Compound & Space group & System & Method & Remark & Result \\
\hline
product complex of the gas-phase protolysis Ni(CH2CHCH2)Cp + CH3CH2OH → Ni(CH3CH2O)Cp + CH3CHCH2 & - & singlet state & ωB97X-D3(BJ) & - & hydrogen–carbon distance for the bond that the reaction forms 1.10 Å; hydrogen-carbon bond order from Mayer analysis for the bond that the reaction forms 0.96 \\
O transfer from IrO(chd)* to the Ir(100) surface, forming Ir(chd)* & - & chd: 1,3-cyclohexadiene & r²SCAN+rVV10//rev-vdW-DF2 & this method puts whole depositions too far uphill & energy of reaction with all species adsorbed separately -0.17 eV \\
bare, unpassivated (111) Cu$_2$O & - & surface Cu atom (bonded to O, and to Cl of the adsorbate; 0.6 Å below the adsorbate-free surface's top heavy atom) beside reacted SiHCl3 (split into Cl2HSi (on Cu and O) and Cl (on Cu)), surface coverage 0.81 nm⁻² & HSE06 ΔSCF on r²SCAN+rVV10 geometries & its lab check passed, but had no case like this; another termination may be more stable; the surface is metastable, as it has a lower form; includes a rearrangement of the slab; its calibration, in a metal, may not carry over; other products may be lower; less sure for a transition metal in a compound & Cu 2p3/2 binding energy (referenced to the vacuum level of the adsorbate-free surface, calibrated to one measured line) 937.88 eV \\
2H-molybdenum diselenide & P6$_3$/mmc & Mn-on-Mo substitution & DD-RSH-CAM & - & shortest Mn–Se separation, defect charge -3 2.60 Å; manganese displacement from the lattice site in the -3 charge state 0.08 Å \\
palladium silicide (Pd$_2$Si) & P$\bar{6}$2m & Zn diffusing by the vacancy mechanism, substituting for Pd, as a complex with a vacant Pd site & DFT-r2SCAN & not checked against measurements & E$_b$(solute–vacancy), with E$_b$ > 0 for attraction 0.05 eV \\
trimolybdenum silicide (Mo$_3$Si) & Pm$\bar{3}$n & Re dissolved, chemical potentials bounded by the elemental phases or spontaneous vacancy formation, competing compounds not considered & optB86b-vdW on r²SCAN geometries & not checked against measurements & activation energy for interstitial diffusion at equilibrium under Mo-rich conditions, referenced to the most stable site 8.03 eV; activation energy for interstitial diffusion at equilibrium under Si-rich conditions, referenced to the most stable site 8.44 eV \\
diffusion of the W self-interstitial along the (103)[010] symmetric tilt grain boundary in C11b WSi2 & - & - & DFT-r2SCAN & not checked against measurements & energy barrier to migration along [010] 2.39 eV \\
In-Ga-Zn oxide (amorphous, 1:1:4 metal atomic ratio) & - & O atom (bonded to 2 Ga and 2 Zn; to 2 Ga and 1 Zn without the defect; 2.56 Å from the defect) at an O vacancy holding one H (charge -1; as H on metal; the missing O was bonded to 2 Ga and 2 Zn; nearest metals Zn at 1.3 Å, Ga at 1.9 Å, Ga at 2.4 Å, Zn at 2.5 Å and Zn at 2.9 Å) & DFT-r2SCAN & not checked against measurements; a learned potential made the glass; metals trap two of the electrons, and in HSE06 such forms are almost never as stable as charge +1; without the cell's charged background, about 0.2 eV higher per unit of positive charge; with the core hole its sign may differ & initial-state ΔBE(O 1s) vs. the O mean in the defect-free film 0.45 eV; O 1s binding energy shift in the initial-state approximation, relative to the same atom without the defect 0.03 eV \\
the reaction SiHI* → SiH* + I* on Si/Ti-terminated Ti5Si3(0001) & - & - & rev-vdW-DF2 & not checked against measurements; the program warned about an electronic state & energy of reaction with all species adsorbed separately -1.07 eV \\
chlorinated α-Al$_2$O$_3$(0001) with 5.1 terminal Cl/nm² and 5.1 bridging OH/nm² & - & reaction O-H* + ZrCp(NMe2)3 → O-Zr(C5H5)(NMe2)2* + HNMe2 (first ligand exchange), periodic surface cell, 1.37 nm² & r²SCAN+rVV10 & this method missed its lab check on barriers; a higher saddle may lie on the way; a lower path may exist; the saddle covers only a later part of the step; the saddle covers only part of the step & reverse activation energy from an intermediate 2.90 eV \\
amorphous Ga$_2$O$_3$ (a-Ga$_2$O$_3$) & - & O atom (bonded to 3 Ga at 1.85 to 1.95 Å) (the highest in coupling of 3 such), non-defective cell, melt-quench realization 6 & LAK on r²SCAN geometries & such values missed their lab check; a learned potential made the glass & ¹⁷O quadrupolar coupling constant C_Q 6.03 MHz \\
alpha-quartz silicon dioxide & P3$_2$21 & Ga-Ga pair (Ga$_{Si}$–Ga$_{Si}$), charge -1, spin 1/2, about C1 symmetry, nucleus: Si with 4 O at 1.58 to 1.63 Å, 3.62 Å from the atom with the most spin & r²SCAN on HSE06 geometries & the isotropic part lacks core polarization & ²⁹Si isotropic hyperfine coupling constant 1.82 MHz; anisotropic HF interaction constant b for ²⁹Si (defined by A∥ = a + 2b) -0.31 MHz \\
TaCl$_5$(ads) → TaCl$_4$(ads) + Cl(ads) on Al$_3$Ta(110) (Al termination, I precoverage 4.3 nm⁻²) & - & cell cross-section 1.4 nm^2 & r²SCAN+rVV10//rev-vdW-DF2 & the same calculation in rev-vdW-DF2 missed its lab check on clean surfaces' barriers; it binds differently on the clean surface & ΔΔE_TS (covered − clean, each vs. gas phase) 2.00 eV \\
Si$_3$N$_4$ (amorphous, surface NH$_2$: 4.3 nm⁻², surface NH: 4.3 nm⁻²) & - & etch step (*N)2(*NH)Si(OH) + H2O(g) → (*N)(*NH)Si(OH)2 + *NH (H2O breaking the Si-N back bond (to *N), with a neighbouring group of the surface as the proton's relay), at the silicon atom that originally has one 1.64 Å Si-O bond and 1.71, 1.79 and 1.86 Å Si-N bonds, losing the 1.86 Å bond, 1.16 nm² per cell & transition-state theory on r²SCAN+rVV10 & this method missed its lab check on barriers; a higher saddle may lie on the way; a lower path may exist; its edge-sharing tetrahedra may be unusually reactive; one patch of a glass that a learned potential made; one site of one small amorphous model; the surface is metastable, as it has a lower form & log10(r/s⁻¹) for barrier crossing per vacant site from the gas at 1 Torr and 250 °C -7.7; log10(r/s⁻¹) for barrier crossing per vacant site from the gas at 1 Torr and 600 °C -4.0; log10 of the forward rate constant (s⁻¹) at 25 °C, starting from the adsorbed reactant -15.1; log10 of the forward rate constant (s⁻¹) at 250 °C, starting from the adsorbed reactant -3.7; log10 of the forward rate constant (s⁻¹) at 600 °C, starting from the adsorbed reactant 2.3 \\
indium(III) phosphide (InP) & - & Pd-on-In substitution, lowest-energy structure taken separately for each charge & DFT-r2SCAN & the spin is unsure & relaxation volume at charge -1, Fermi level at the top of the valence band -12.9 Å³; trace of the relaxation volume tensor for q = -1, E$_F$ at the CBM -26.6 Å³; lower bound over defect orientations of the formation energy change per unit tensile biaxial strain in the (001) plane, charge -1, Fermi level at VBM 14 meV/%; max. slope of formation energy vs. (001) biaxial tensile strain across orientational variants of the defect, q = -1, E$_F$ = VBM 68 meV/%; lowest slope of formation energy vs. tensile strain among defect orientations, uniaxial stress along [110], charge -1, Fermi level at the valence band maximum -26 meV/%; maximum strain derivative of the defect formation energy over orientations, uniaxial tension along [110], charge state -1, Fermi level at the VBM 40 meV/% \\
Ia-3 phase of In$_2$O$_3$ in which selenium substitutes for 4.17% of the oxygen atoms (1.9×10²¹ dopants per cm³) & - & neutral dopants arranged periodically, fixed undoped r2SCAN cell, without spin-orbit interaction & TASK on r²SCAN geometries & not checked against measurements & doping-induced shift of the lowest sublevel of the split valence band edge -0.155 eV; spectral weight w of the lowest-lying state split from the VB edge 11 %; energy shift upon doping of the second-lowest component of the split valence band maximum -0.106 eV; spectral weight of the second-lowest sublevel of the split valence band edge 8 %; doping-induced shift of the third-lowest level into which the valence band edge splits -0.005 eV; spectral weight of the third-lowest split valence-band-edge level 61 % \\
non-crystalline Zr$_2$Al$_2$O$_7$ & - & reaction Al-O + HCl → Al-Cl + H-O of one molecule with one Al-O bond, one scissile bond of 1.83 Å chosen for a low-energy product, 5 O around the attacked Al, 2 Al and 1 Zr around the leaving O at 111° and 127° to the scissile bond & PBE0-D3(BJ) on r²SCAN+rVV10 geometries & a learned potential made the glass & calculated zone-centre energy gap of the cell prior to the molecule's arrival 5.81 eV \\
clean Ag(111) & - & reaction MoCl5 → MoCl4* + Cl* (dissociative adsorption), periodic surface cell, 1.15 nm² & r²SCAN+rVV10 & - & ΔE$_{ZPE}$ of the intrinsic activation barrier (adsorbed state → TS) -0.01 eV; ZPE correction to the apparent activation barrier, measured from the separated reactants -0.02 eV; change in the pre-reaction adsorption energy on including ZPE -0.01 eV; zero-point vibrational contribution to the energy of reaction, with the separated reactants as the zero of energy and the product as the final state -0.02 eV \\
In-Ga-Zn oxide (amorphous, 10:1:1 metal atomic ratio) & - & O atom (bonded to 2 In and 1 Ga; 2.87 Å from the defect) at interstitial H (charge -1; as H on metal; nearest metals In at 1.8 Å, In at 2.8 Å, Zn at 2.9 Å, Ga at 3.2 Å and In at 3.2 Å) & DFT-r2SCAN & such values missed their lab check; a learned potential made the glass; usually not the lowest form at this charge; includes a lasting rearrangement of the glass & ¹⁷O quadrupolar coupling constant C_Q 5.73 MHz; η (EFG) 0.38 \\
Zr(OH)$_3$–OZr(OH)$_3$ + H2O (aqueous Zr–O cleavage, ZrO$_2$ cluster model) & - & 6 extra explicit H2O, pure water, hydrolysis reaction & r²SCAN-D4/SMD//B3LYP-D4 & this method missed its lab check; the metal has fewer neighbors than in many solids, so may react far more easily than its film; the metal may hold too few waters; ωB97M-V's barriers on metals are below measured ones; forms with a further bridge, which can be much lower, were left out & activation free energy at 25 °C (largest rise from the reactants or any earlier minimum) 37.9 kJ/mol; log10(k$_{Eyring}$/s⁻¹) per bond at 25 °C in pure water 6.2 \\
ZyALD (CpZr(NMe2)3) on clean Ta(110) & - & intact molecule, surface coverage 0.81 nm^-2 & r²SCAN+rVV10 & this method missed its lab check; partly dissociated, with a bond stretched by over 18%; at best metastable, as a reacted form is lower in r2SCAN+rVV10 & binding energy to the surface (negative if bound) -4.71 eV \\
bilayer of a-Al$_2$O$_3$ on top of a-InGaZn$_4$O$_7$ & - & Al atom (bonded to 5 O at 1.75 to 2.01 Å; 3.0 Å from the defect's centre; 3.1 Å into the amorphous Al2O3 from the interface) at an O vacancy with added S (charge +6; 0.9 Å into the amorphous Al2O3 from the interface) in a stack & PBEsol ΔSCF on HSE06 geometries & atoms' shifts narrowly missed their lab check; one small model of the interface; includes a wider rearrangement of the stack; an unsure alignment; atoms move off their sites; the passivant doesn't stay bonded at the defect; the frozen core made Al's shifts 12% off in test molecules & Al 2p binding energy shift relative to the average inside the defect-free amorphous Al$_2$O$_3$ 1.48 eV; Al 2p ΔBE (initial-state part, ref. mean BE inside a-Al$_2$O$_3$ without the defect) 1.65 eV; screening contribution to the Al 2p binding-energy shift with respect to the average inside the a-Al$_2$O$_3$ without the defect -0.17 eV \\
a-InGaO (In:Ga = 1:2) & - & O atom (neighbours Ga at 1.86 Å (which has 4 O), Ga at 1.86 Å (4 O), In at 2.19 Å (5 O); 3.72 Å from the defect) at an O vacancy (charge 0; the missing O was bonded to 1 In and 2 Ga; nearest metals Ga at 1.6 Å, In at 1.7 Å, Ga at 1.9 Å, Ga at 3.0 Å and Ga at 3.4 Å) & DFT-r2SCAN & not checked against measurements; a learned potential made the glass; with the core hole its sign may differ & initial-state ΔBE(O 1s) vs. the O mean in the defect-free film 0.20 eV; O 1s binding energy shift in the initial-state approximation, relative to the same atom without the defect 0.82 eV \\
the gas-phase ligand exchange SiH2Br2 + SiH4 → SiH3Br + SiH3Br & - & - & transition-state theory with Eckart tunneling on PBE0-D3(BJ)//ωB97X-D3(BJ) & not checked against measurements & log10 of the high-pressure-limit rate constant (cm³ molecule⁻¹ s⁻¹) at 100 °C -34.8; log10 of the high-pressure-limit rate constant (cm³ molecule⁻¹ s⁻¹) at 200 °C -30.1; log10 of the high-pressure-limit rate constant (cm³ molecule⁻¹ s⁻¹) at 300 °C -27.0; log10 of the high-pressure-limit rate constant (cm³ molecule⁻¹ s⁻¹) at 400 °C -24.8 \\
gaseous Sc(NH2)(OEt)2 & - & name: amidodiethoxoscandium & binary-encounter-Bethe (BEB) theory on G0W0 levels//ωB97X-D3(BJ) & not checked against measurements & Maxwellian electron-impact ionization rate coefficient at T$_e$ = 2 eV 6.1e-16 m³/s; Maxwellian electron-impact ionization rate coefficient at T$_e$ = 3 eV 4.8e-15 m³/s; Maxwellian electron-impact ionization rate coefficient at T$_e$ = 5 eV 3e-14 m³/s; Maxwellian electron-impact ionization rate coefficient at T$_e$ = 10 eV 1.5e-13 m³/s \\
a-InZnO (In:Zn = 1:3) & - & O atom (bonded to 2 In and 2 Zn; 3.05 Å from the defect) at an O vacancy (charge +2; the missing O was bonded to 4 Zn; nearest metals Zn at 2.2 Å, Zn at 2.4 Å, Zn at 2.5 Å, Zn at 2.8 Å and Zn at 3.5 Å) & LAK on r²SCAN geometries & such values missed their lab check; a learned potential made the glass & ¹⁷O quadrupolar coupling constant C_Q 2.70 MHz \\
monoclinic (P21/c) Hf0.5Zr0.5O2 with Ga on 9.38% of the cation sites and V on 9.38% of the cation sites & - & stress-free, one quasi-random Hf13Zr13Ga3V3O64 cell & r²SCAN+rVV10 & not checked against measurements & energy difference from the polar Pca2_1 phase, E − E(Pca2_1) -33.6 meV per formula unit \\
diffusion of the Si self-interstitial along the coincidence interface of Si-terminated NiSi2(111) with Ti-terminated TiN(111) & - & 7:12 coincidence cell, rotation angle 10.9°, TiN strained by -2.8% and -2.8% & DFT-r2SCAN & this method missed its lab check; an idealized interface; the defect's lowest form includes an antisite, and might come apart & E$_{segr}$ vs the same defect in bulk NiSi$_2$ (<0 = bound) -3.27 eV \\
theta-TaN(0001) terminated by Ta & - & ordered monolayer of the amine C10H6F17N (R-NH2 → RNH2*, R = 1H,1H,2H,2H-perfluorodecyl), 3.36 × 10¹⁴ molecules/cm², 1 per cell & rev-vdW-DF2 & this kind of calculation missed its lab check; such tilts were far too large & θ$_{tilt}$ of the chains (vs surface normal) 32 deg \\
Ni_i in amorphous MgAl$_2$O$_4$ & - & average of the lowest-energy sites of the cells & HSE06 on r²SCAN geometries & not checked against measurements; a learned potential made the glass; charge or spin leaves the guest in some cells; inside a band & (3+/2+) thermodynamic transition level above the valence band edge -0.01 eV \\
bixbyite scandium(III) oxide & - & Mg-N pair (Mg$_{Sc}$–N$_{O}$), lowest-energy structure taken separately for each charge & DD-r²SCAN & not checked against measurements & relaxation volume at charge +3, Fermi level at the top of the valence band 7.3 Å³; trace of the relaxation volume tensor for q = +3, E$_F$ at the CBM 11.2 Å³ \\
tetragonal PbZr$_{0.5}$Ti$_{0.5}$O$_3$(001) thin film (space group P4mm) with gold (001) top and bottom electrodes shorted together & - & 17 cation planes thick, ending in PbO, ordered alloy, fcc Au strained to fit the film, abrupt single-domain model, planes counted from the interface that the polarization points away from & r²SCAN+rVV10 & not checked against measurements & out-of-plane polar off-centering of cations relative to anions in cation plane 13 0.41 Å; out-of-plane polar off-centering of cations relative to anions in cation plane 14 0.31 Å; out-of-plane polar off-centering of cations relative to anions in cation plane 15 0.40 Å; out-of-plane polar off-centering of cations relative to anions in cation plane 16 0.32 Å; out-of-plane polar off-centering of cations relative to anions in cation plane 17 0.36 Å \\